Simulation summary

We ran MACE-MPA-0 (machine-learned potential) on In<sub>3</sub>O<sub>8</sub>ScZn<sub>2</sub> in R-3m and found that its c<sub>44</sub> is 51.74 GPa, its ν (Hill average) is 0.316, its longitudinal wave velocity of the polycrystalline aggregate is 6.059 km s⁻¹, its v<sub>t</sub> (polycrystal) is 3.146 km s⁻¹ and its Debye temperature from elastic constants is 445.9 K.

When Ge<sub>2</sub>Pb<sub>2</sub>SeTe<sub>3</sub> in R-3m is calculated with MACE-MPA-0 (machine-learned potential), the c<sub>44</sub> is 38.01 GPa, the ν (Hill average) is 0.271, the longitudinal wave velocity of the polycrystalline aggregate is 3.270 km s⁻¹, the v<sub>t</sub> (polycrystal) is 1.833 km s⁻¹ and the Debye temperature from elastic constants is 196.1 K.